We ran r2SCAN+rVV10 on polar o-Hf0.5Zr0.5O2 co-doped on the cation sublattice with La (12.5%) and Mo (6.25%) (stress-free, one quasi-random Hf13Zr13La4Mo2O64 cell, uniform polarization reversal with oxygen crossing the cation planes, through Pbcm) and found that its average anion displacement during polarization switching, measured against the cations is 0.811 Å and its anion effective charge Z_eff averaged over its displacement is -2.03 e.
When a manganese–arsenic defect pair (MnGa–AsN) in wurtzite GaN (charge 0, spin 2, about C3v symmetry, nucleus: Ga with 4 N at 1.94 to 2.01 Å, 4.55 Å from the atom with the most spin) is calculated with PBEsol on HSE06 geometries, the ⁶⁹Ga quadrupolar coupling constant C_Q is 13.8 MHz and the ∫(ρ↑ − ρ↓) dV over the atom's Voronoi cell is 0.001 electrons.
When the second transition state in the aqueous cleavage of the Ta-O bond of TaO(OH)2-OTaO(OH)2 (a cluster model of Ta2O5) by HF (3 further explicit waters, etchant at 1 mol/L, a path on which the metal first binds the new group; at this point: H transfer) is calculated with ωB97M-V/SMD//B3LYP-D4, the Ta-O WBO (bond to leaving group) is 0.85, the intrinsic atomic orbital (IAO) charge on the Ta center is 2.04 e and the leaving-oxygen IAO charge is -0.83 e.
We ran ωB97X-D3(BJ) on the reactant complex of the gas-phase abstraction Pt(acac)2 + O → Pt(CH3C(O)CHC(CH2)O)(acac) + OH (triplet; acac: acetylacetonate) and found that its length of the C–H bond that is cleaved in the reaction is 1.10 Å, its C-H Mayer bond order (bond broken by the reaction) is 0.95, its separation of the oxygen and hydrogen atoms between which the reaction forms a bond is 3.07 Å and its Mayer bond order of the new O–H bond made by the reaction is 0.00.
When H_O-doped MgZnO2 (Pmc21) at 3.12% site fraction, 1.3×10²¹ H/cm³ (ordered alloy, periodic array of neutral dopants, site beside 2 Mg and 2 Zn, at the undoped r2SCAN lattice, site symmetry m, no spin-orbit coupling) is calculated with LAK on r2SCAN geometries (remark: not checked against measurements; another form is close in energy, and other methods may prefer it), the Fermi level relative to the conduction band minimum in the rigid-band model of the undoped host with the same number of electrons is 1.084 eV and the g(E_F) of the undoped host in the rigid-band model at equal electron concentration is 2.3e+21 per eV per cm³.
We ran HSE06 ΔSCF on an O atom (bonded to 1 H at 0.99 Å, 1 Al at 1.79 Å and 1 Ga at 2.04 Å; bonded to the added H; 0.8 Å into the amorphous InGa3Zn2O8 from the interface) at interstitial H (charge +1; 1.6 Å into the amorphous InGa3Zn2O8 from the interface) in a stack of amorphous Al2O3 on amorphous InGa3Zn2O8 (remark: atoms' shifts narrowly missed their lab check; one small model of the interface) and found that its oxygen 1s binding energy minus its average over the interior of the amorphous InGa3Zn2O8 lacking the defect is 1.44 eV.
We ran HSE06 on a vacancy of O next to a vacancy of O in monoclinic HfO2 (P21/c) (on the O site with 3 Hf neighbours at a mean 2.08 Å and the O site with 3 Hf neighbours at a mean 2.08 Å, net spin 1 μB at charge +3 and 0 μB at charge +2) (remark: the pair isn't bound at some charges; from an extrapolated curve; such barriers missed their lab check, and real ones can be far lower) and found that its classical electron capture barrier at charge +3 from the configuration coordinate diagram is 0.58 eV.
When a parallel MgCl2-on-HfS2 bilayer undergoing a sliding-induced stacking transition from AbC AbC to AbC BcA (sites lettered from the bottom, anions in capitals, strained to a common lattice) is calculated with LDA (remark: not checked against measurements; the LDA lacks long-range dispersion), the E_b in AbC AbC stacking is 8.38 meV/Å².
When P on O's site in beta-Ga2O3 (C2/m) (on the O site with 3 Ga neighbours at a mean 1.91 Å, net spin 1 μB at charge 0 and 0 μB at charge -1) is calculated with HSE06 (remark: one charge is never the lowest (negative U); the host also self-traps holes; such barriers missed their lab check, and real ones can be far lower), the nonradiative hole capture barrier in the Marcus approximation, charge state -1 before capture is 0.62 eV.
We ran r2SCAN-D4/SMD//B3LYP-D4 on the H3PO4-aided aqueous reaction of water with the SiO2 model cluster Si(OH)3-OSi(OH)2F that breaks the Si–O bond (3 further explicit waters, etchant at 1 mol/L, an alternative to the lowest path found, associative path) (remark: this method missed its lab check) and found that its overall free-energy barrier ΔG‡ (25 °C, largest climb from the reactants or any earlier minimum) is 64.9 kJ mol⁻¹.
We ran r2SCAN+rVV10 on the band of the antisymmetric C-H stretch of CH3 bonded to N (the lower in wavenumber of 2 such; 2 modes per cell) at the reacting site before the step O-H* + O-SiMe2(NMe2)* → (O)2SiMe2* + HNMe2 (earlier: SiMe2(NMe2)2 binds at O-H and loses NMe2 as HNMe2) on a-InGaZnO4 surface at a coverage of 6.9 OH/nm² (1.2 nm² cell) (remark: not checked against measurements; one small patch, and a learned potential made the glass) and found that its infrared band strength per cell for out-of-plane polarisation is 17 km/mol.
We ran HISS + one-dimensional multiphonon theory with HSE06 coupling on a strontium dopant on an aluminum site (SrAl) in wurtzite AlN (P6_3mc) (net spin 2 μB at charge +1 and 1 μB at charge 0) (remark: from an extrapolated curve; such values missed their lab check badly, and real capture can be far faster) and found that its direct NMP hole capture cross section, 300 K, charge state 0 is 3.8e-15 cm².
We ran PBEsol on r2SCAN geometries on Bi impurity in WSi2 (I4/mmm) (rich limits set by the pure elements or spontaneous vacancies, ignoring other compounds) (remark: the same calculation in r2SCAN missed its lab check; may not be converged with the cell's size; this route is in doubt) and found that its activation energy for Si-vacancy-mediated diffusion at equilibrium under W-rich conditions, referenced to the most stable site is 1.54 eV and its activation energy for Si-vacancy-mediated diffusion at equilibrium under Si-rich conditions, referenced to the most stable site is 2.21 eV.
We ran r2SCAN+rVV10 on the band of the Si-O stretch of OH bonded to Si (mixed with the bend of OH bonded to Si; motion of the slab's own bonds; 5 modes per cell) at the reacting site before the step O-H* + Hf(NEtMe)4 → O-Hf(NEtMe)3* + HNEtMe on α-cristobalite SiO2(101) with a single-silanol density of 4.9 nm⁻² (1.6 nm² cell) (remark: not checked against measurements) and found that its infrared band strength per cell for out-of-plane polarisation is 370 km/mol.
When the AlCl3I* → AlCl3* + I* step on a θ-CuAl2(101) slab with mixed Al/Cu termination is calculated with harmonic transition-state theory on optB88-vdW//rev-vdW-DF2 (remark: the same calculation in rev-vdW-DF2 missed its lab check on barriers), the log10(k_1/s⁻¹), forward step, T = 200 °C is 12.2, the log10(k_1/s⁻¹), forward step, T = 300 °C is 12.2, the log10(k_1/s⁻¹), forward step, T = 400 °C is 12.3 and the log10 of the site-normalized backward rate constant in s⁻¹ at unit coverages, 300 °C is 6.3.
We ran RPBE on the Pd adatom on Si-terminated MnP-type PdSi(100) (ideal cut) (remark: the same calculation in r2SCAN missed its lab check on pure metals' adatoms; its lowest form is Pd on Si's site plus Si adatom; a lower path may exist; a lower form of the defect may exist; may not be converged with the cell's size; another, rearranged cut of this plane is lower; this ideal face wouldn't be stable in equilibrium) and found that its migration barrier across [010] is 0.53 eV, its effective diffusion barrier across [010], formation energy plus migration barrier, stoichiometric crystal at 300 °C is 0.87 eV, its diffusion barrier across [010] measured from the lowest-energy metastable state on the pathway is 0.38 eV and its saddle-point energy for hopping across [010], referenced to the unreconstructed defect is 0.36 eV.
We ran HSE06 ΔSCF on an O atom (bonded to 2 Si at 1.59 to 1.64 Å with an angle of 168°; 2.8 Å from the defect's centre; 2.6 Å into the amorphous SiO2 from the interface at the Si face (0001) of 4H-SiC) at a Si dangling bond (backed by three C) with added SH (charge 0; 0.8 Å into the amorphous SiO2 from the interface at the Si face (0001) of 4H-SiC) in a stack of SiO2 on the (0001) and (000-1) surfaces of 4H-SiC (remark: atoms' shifts narrowly missed their lab check; one small model of the interface) and found that its defect-induced shift in the O 1s binding energy of the same atom is -0.78 eV.
When interstitial Cu near the a-HfO2/a-InGaZn4O7 interface (1.7 Å into the amorphous InGaZn4O7 from interface 2, bonded to 4 O at charge +3, bonded to 3 O + 2 Zn at charge +1) is calculated with HISS (remark: one site in one model; the glass itself may hold the carrier; includes a wider rearrangement of the stack; the defect moves or rebonds away from this site; its depth differs with its charge), the (+2/+1) charge transition level above the a-InGaZn4O7 VBM is 2.97 eV.
We ran PBEsol on HSE06 geometries on a phosphorus–aluminum defect pair (PSi–AlSi) in Si2N2O (Cmc2_1) (charge -1, spin 1/2, about C1 symmetry, nucleus: O with 2 Si at 1.61 to 1.62 Å, 3.88 Å from the atom with the most spin) (remark: this charge is never the stable one) and found that its ¹⁷O Fermi contact term is -10.3 MHz, its electron–nuclear dipolar coupling constant T for ¹⁷O (A∥ = A_iso + 2T) is -0.76 MHz, its ¹⁷O quadrupole coupling constant is -4.93 MHz and its ∫(ρ↑ − ρ↓) dV over the atom's Voronoi cell is 0.009 electrons.
We ran r2SCAN on an H atom (of a hydroxyl; nearest O at 1.017 and 1.51 Å; its O has Ga at 1.85 Å (which has 4 O), Zn at 2.10 Å (4 O), Zn at 2.23 Å (3 O)) at interstitial H (charge -1; as a hydroxyl; nearest metals Ga at 2.2 Å, Zn at 2.4 Å, Zn at 2.5 Å, Ga at 2.5 Å and Zn at 2.6 Å) in amorphous In-Ga-Zn oxide (In:Ga:Zn = 1:2:1) (remark: such values missed their lab check, which had only other elements; a learned potential made the glass; metals trap two of the electrons, and in HSE06 such forms are almost never as stable as charge +1; includes a lasting rearrangement of the glass) and found that its nuclear quadrupole coupling constant C_Q of ²H is 0.151 MHz and its quadrupolar asymmetry is 0.12.
We ran r2SCAN on the 13 non-hydroxyl O atoms (those within 4 Å of the defect) at interstitial H (charge -1; as a hydroxyl; nearest metals Zn at 2.4 Å, Zn at 2.5 Å, Zn at 2.5 Å, Ga at 2.5 Å and Zn at 2.9 Å) in amorphous In-Ga-Zn-O (In:Ga:Zn = 1:1:2) (remark: not checked against measurements; a learned potential made the glass; it may ionize in a larger cell; metals trap two of the electrons, and in HSE06 such forms are almost never as stable as charge +1; without the cell's charged background, about 0.2 eV higher per unit of positive charge) and found that its mean initial-state O 1s core-level shift (CLS) in binding energy vs. the same atoms without the defect is 0.05 eV.
When an In atom (with a share of the trapped electrons; neighbours O at 2.23, 2.29, 2.30 and 2.39 Å; nearest metal In at 3.07 Å; 1.78 Å from the defect) at an O vacancy with one H 2.2 Å away (charge -1; as H on metal; the missing O was bonded to 4 In; the metals nearest to the vacant site are In at 1.8 Å, In at 2.0 Å, In at 2.4 Å, In at 2.6 Å and In at 3.7 Å) in amorphous In-Ga-Zn-O (In:Ga:Zn = 3:1:1) is calculated with r2SCAN ΔSCF (remark: not checked against measurements; a learned potential made the glass; it may ionize in a larger cell; metals trap two of the electrons, and in HSE06 such forms are almost never as stable as charge +1; without the cell's charged background, about 0.2 eV higher per unit of positive charge), the core-electron binding energy shift ΔCEBE of In 3d from the In mean in the defect-free film is -0.21 eV.
We ran a collision-limit estimate on ωB97M(2)//PBE0-D3(BJ) on the gas-phase reaction WOF4(NCMe) → WOF4 + MeCN (NCMe: acetonitrile) (remark: not checked against measurements) and found that its log10 of the upper-bound first-order rate constant (s⁻¹) in the high-pressure limit at 200 °C is 8.7, its log10 of the upper-bound first-order rate constant (s⁻¹) in the high-pressure limit at 300 °C is 10.2 and its log10 of the upper-bound first-order rate constant (s⁻¹) in the high-pressure limit at 400 °C is 11.2.
When a single Sn adatom on the Ru(0001) surface is calculated with transition-state theory on PBEsol with r2SCAN+rVV10's prefactor (remark: the same calculation in r2SCAN+rVV10 missed its lab check on barriers), the hopping rate per path in the easiest direction at 25 °C is 3.1e+10 s⁻¹ and the hopping rate per path in the easiest direction at 100 °C is 6.7e+10 s⁻¹.
We ran r2SCAN on an yttrium–yttrium defect pair (YSn–YSn) in α-SnO (P4/nmm) (charge +2, atom: Y with 5 O at 2.19 to 2.29 Å, part of the defect) and found that its Y Bader charge q (ground state) is 2.18 e.
When the aqueous cleavage of the Si-F bond of Si(OH)3-F by OH⁻ (2 further explicit waters, etchant at 1 mol/L, associative path) is calculated with ωB97M-V/SMD//B3LYP-D4 (remark: this method missed its lab check; the change with temperature is unreliable), the overall free-energy barrier ΔG‡ (80 °C, largest climb from the reactants or any earlier minimum) is 51.7 kJ mol⁻¹ and the log10 k (Eyring, per bond, k in s⁻¹, 80 °C, 1 M etchant) is 5.2.
When an interstitial H defect in the near-interface region of an amorphous Al2O3/bixbyite In2O3(001) stack (0.6 Å into the amorphous Al2O3 from interface 2, bonded to 1 O at charge +1, bonded to 2 Al at charge -1) is calculated with HSE06 (remark: one site in one model; shallow levels aren't counted), the charge state q of lowest formation energy for E_F from VBM to CBM of bixbyite In2O3 is 1 e.
We ran r2SCAN on Mo3Al (Pm-3n) (Cr3Si-type structure, in tension along [100], other stresses relaxed) (remark: past the first instability in r2SCAN) and found that its stiffness of the softest long-wavelength acoustic mode at a tensile strain of 20% is 28.2 GPa.
We ran rev-vdW-DF2 on CH3 on Si-terminated NbSi2(10-12) with 3.9 Cl atoms per nm² preadsorbed (1.53 nm² cell) and found that its Bader charge on the adsorbate (net) is -0.62 e, its Δφ on adsorption is -0.06 eV and its ω_max of the adsorbate (harmonic) is 3022 cm-1.
We ran HSE06 (relaxed in HSE06) on N on O's site in amorphous Ga-Zn oxide (Ga:Zn = 1:2) (at an O site originally bonded to Ga at 1.77 Å, Zn at 1.90 Å, Zn at 1.96 Å) (remark: a learned potential made the glass; not checked against measurements, and a related check on crystals missed; the RPA puts such levels lower in energy; one site in one model) and found that its E_c − ε(-1/+1) is 0.86 eV.
We ran PBEsol on Co solute at the Σ9(221)[1-10] STGB in fcc Ir (one solute atom per 0.89 nm²) (remark: the same calculation in r2SCAN missed its lab check) and found that its E_seg at the most favorable segregation site, relative to a substitutional site in bulk Ir (negative if bound) is -0.04 eV.
When one Ne atom in amorphous-phase Al2SiO5 (at one cell's lowest site, centred 2.95 Å from the nearest atom of the undisturbed glass, closest contact Ne to O 2.98 Å) is calculated with r2SCAN on r2SCAN+rVV10 geometries (remark: not checked against measurements; a learned potential made the glass; bonds of the glass change), the dissolution energy (referenced to the free gas, negative if favorable) is -0.05 eV.